DFT results

vdW-DF-cx gives Sn substituting for Al (site 2 of 5) in La2AgAl7 (P-4m2) (1 in 28) an electronic DOS in a window of about ±0.4 eV centered on the Fermi energy of 0.404 states/eV per atom.
hybrid DFT (HSE06) predicts that Au replacing Ag (Au_Ag) (site 3 of 4) in trigonal Ag₄Cu₅ (P3m1) (25% Au substitution) has an electronic DOS in a window of about ±0.4 eV centered on the Fermi energy of 0.236 states/eV per atom.
TASK predicts that trigonal ZrNbMn₄ (P3̄m1) has an electronic DOS in a window of about ±0.4 eV centered on the Fermi energy of 0.596 states/eV per atom, a spin polarization around the Fermi energy of -16.21 % and a largest on-site spin moment of 3.673 Bohr magnetons.
DFT (PBEsol) gives monoclinic HfTaWSn (Pm) an electronic DOS in a window of about ±0.4 eV centered on the Fermi energy of 0.605 states/eV per atom and an enthalpy of mixing ΔH_mix from the P21/m end members HfW₂Sn and HfTa₂Sn of -37.67 meV per atom.
DFT (r2SCAN) predicts that neutral interstitial Ta (Taᵢ) in trigonal Ta₅WAl₂C₄ (P3̄m1) (48-atom supercell) (remark: doubtful: the cells may differ in a second way, such as a distortion that only some of them made, so their differences needn't come from the stated change) has an electronic DOS in a window of about ±0.4 eV centered on the Fermi energy of 0.303 states/eV per atom.
HSE12 gives Cu replacing Rh (Cu_Rh) in cubic SrMgRh₄ (F4̄3m) (25% Cu substitution) an electronic DOS in a window of about ±0.4 eV centered on the Fermi energy of 0.544 states/eV per atom.
GAM predicts that La replacing Ca (La_Ca) (next to 8 Ag) in tetragonal Ca₃Ag₂Ga (P4/mmm) (3.7% La substitution) has an electronic DOS in a window of about ±0.4 eV centered on the Fermi energy of 0.765 states/eV per atom.
hybrid DFT (HSE06) predicts that La2Ir3RhSi4 (C222) has an electronic DOS in a window of about ±0.4 eV centered on the Fermi energy of 0.273 states/eV per atom.
DFT (r2SCAN) predicts that Y replacing Sr (Y_Sr) in hexagonal Sr₃FeN₃ (P6₃/m) (1 out of 12) has an electronic DOS in a window of about ±0.4 eV centered on the Fermi energy of 0.167 states/eV per atom, a spin polarization around the Fermi energy of -16.62 %, a net spin magnetic moment per cell of 0.996 Bohr magnetons and a largest on-site spin moment of 2.789 Bohr magnetons.
rev-vdW-DF2 predicts that W replacing Ta (W_Ta) (next to 3 Mo and 11 Ta) in rhombohedral Ta₆Mo (R3̄m) (1 out of 24) has an electronic DOS in a window of about ±0.4 eV centered on the Fermi energy of 1.143 states/eV per atom.
v2-sregTM predicts that monoclinic La₂SiGe (P2₁/m) has an electronic DOS in a window of about ±0.4 eV centered on the Fermi energy of 0.783 states/eV per atom.
DFT (r2SCAN) gives tetragonal Ta₂FeB₂ (P4/mbm) an electronic DOS in a window of about ±0.4 eV centered on the Fermi energy of 0.324 states/eV per atom, a spin polarization around the Fermi energy of 18.50 % and a largest on-site spin moment of 2.123 Bohr magnetons.
DFT (r2SCAN) gives Al replacing B (Al_B) in orthorhombic titanium monoboride (TiB) (Pnma) (1 out of 16) an electronic DOS in a window of about ±0.4 eV centered on the Fermi energy of 0.495 states/eV per atom.
OFR2 predicts that Br replacing Se (Br_Se) (next to 3 Pt) in rhombohedral Pt₃NiSe₈ (R3̄m) (1 out of 32) has an electronic DOS in a window of about ±0.4 eV centered on the Fermi energy of 0.276 states/eV per atom.
DFT (PBEsol) gives a neutral Hf-on-Fe antisite (Hf_Fe) in cubic HfFeRhIn (F4̄3m) (32-atom supercell) an electronic DOS in a window of about ±0.4 eV centered on the Fermi energy of 0.555 states/eV per atom, a spin polarization around the Fermi energy of 16.86 %, a net spin magnetic moment per cell of 2.341 Bohr magnetons and a largest on-site spin moment of 0.435 Bohr magnetons.
DFT-LDA predicts that La2Lu2Te2SeS (P2/m) has an electronic DOS in a window of about ±0.4 eV centered on the Fermi energy of 0.496 states/eV per atom.
DFT (r2SCAN) predicts that Cd replacing Sn (Cd_Sn) (site 1 of 2) in orthorhombic Mn₂FeSn₃ (Cmmm) (1 out of 18) has an electronic DOS in a window of about ±0.4 eV centered on the Fermi energy of 0.532 states/eV per atom, a spin polarization around the Fermi energy of -14.83 %, a net spin magnetic moment per cell of 52.23 Bohr magnetons and a largest on-site spin moment of 3.549 Bohr magnetons.
DFT (PBEsol) predicts that Ni substituting for Zn in Sr3Pt7Zn2 (C2/m) (1 in 6) has an electronic DOS in a window of about ±0.4 eV centered on the Fermi energy of 0.533 states/eV per atom.
optB88-vdW predicts that a neutral Ga vacancy (4-fold site) in Ba2Ga3Al4Ge (P-4m2) (40-atom cell) has an electronic DOS in a window of about ±0.4 eV centered on the Fermi energy of 0.294 states/eV per atom.
HISS gives HfNbTi3C5 (I4mm) an electronic DOS in a window of about ±0.4 eV centered on the Fermi energy of 0.143 states/eV per atom.
DFT (PBEsol) gives a neutral Si monovacancy (V_Si) in monoclinic Hf₄SiC₂ (P2₁/m) (28-atom supercell) an electronic DOS in a window of about ±0.4 eV centered on the Fermi energy of 0.479 states/eV per atom.
DFT-LDA predicts that monoclinic Y₅S₇ (C2/m) has an electronic DOS in a window of about ±0.4 eV centered on the Fermi energy of 0.174 states/eV per atom.
rVV10 predicts that sudovikovite (platinum diselenide) (remark: doubtful: the average over energy may be far from the value at the Fermi level itself, and can even change the other way) has an electronic DOS in a window of about ±0.4 eV centered on the Fermi energy of 0.298 states/eV per atom.
hybrid DFT (HSE06) gives tetragonal FeNi₂InC (P4/mmm) (remark: not the ground state) an electronic DOS in a window of about ±0.4 eV centered on the Fermi energy of 0.284 states/eV per atom, a spin polarization around the Fermi energy of 10.95 % and a largest on-site spin moment of 2.644 Bohr magnetons.